Computed values

| formula | case | theory | remark | stable charge across the gap of bixbyite In2O3 [e] |
|---|---|---|---|---|
| Mg on In's site with added H near the interface of amorphous Al2O3 on bixbyite In2O3(001) | 3.8 Å into the bixbyite In2O3 from interface 1 | TASK | one site in one model; shallow levels aren't counted | 0.00 |